First-principles data

Task: estimate the PET-MAD-S 1.6 (machine-learned potential) result for CSi3 (P-6m2).
Answer: V/N 14.6 A^3/atom

Task: estimate the r²SCAN result for Ga6PSb5 (Pmm2).
Answer: V/N 27.2 A^3/atom

Q: What does TM give for Cu1 In3 Ni1 (No. 156)?
A: The V/N is 17.9 A^3/atom.

Task: estimate the PET-OMat-S (machine-learned potential) result for ordered In0.25Ga0.25Al0.5Sb (No. 38).
Answer: V/N 31.7 A^3/atom

Task: estimate the HSE result for Al2 Ga2 S7 Sr1 (No. 2).
Answer: V/N 24.6 A^3/atom

Task: estimate the GGA-PBEsol result for Al1 Cr3 (No. 225) (remark: doubtful).
Answer: V/N 12.4 A^3/atom

Task: estimate the OFR2 result for HfTiNbN3 (I4mm) (at 4.5 GPa).
Answer: V/N 10.5 A^3/atom

Q: What does SG4 give for Li1 Te2 Y1 (No. 164)?
A: The V/N is 27.0 A^3/atom.

Task: estimate the r²SCAN result for ordered Sn0.5Ge0.5 (No. 51).
Answer: V/N 28.9 A^3/atom

Task: estimate the GFN1-xTB (tight binding) result for ordered PbSe0.8Te0.2 (No. 166).
Answer: V/N 26.8 A^3/atom

Q: What does HSE give for InGaSb2 (Cm)?
A: The V/N is 31.9 A^3/atom.

Q: What does HSE give for Cr3 N1 (No. 182)?
A: The V/N is 9.7 A^3/atom.